crystal	space group	functional	remark	mixing enthalpy with respect to Cmc21 MgCd$_{2}$SSe$_{2}$ and Cmc21 MgZn$_{2}$SSe$_{2}$ [meV per atom]
CdMgSSe$_{2}$Zn	Cc	WC	doubtful: it includes the strain energy of another functional's geometry	0.517